First-principles data

4H-SiC, Sc_Si–Sc_Si center, 4H polytype, charge -1, spin 1/2, on the quasi-cubic site of Si and the quasi-cubic site of Si, about C1 symmetry, nucleus: Sc with 4 C at 2.09 to 2.14 Å, part of the defect, 2.09 Å from the atom with the most spin by DD-PBE0 on HSE06 geometries => atomic spin population (Voronoi partitioning) 0.083 electrons
ferroelectric orthorhombic HfO₂, Si_Hf–V_O center, charge +1, spin 1/2, on the O site with 4 Hf at a mean 2.18 Å, about C1 symmetry, nucleus: Hf with 6 O at 2.03 to 2.23 Å, 3.48 Å from the atom with the most spin by PBEsol on HSE06 geometries (remark: the electron may be partly the host's own) => atomic spin population (Voronoi partitioning) 0.198 electrons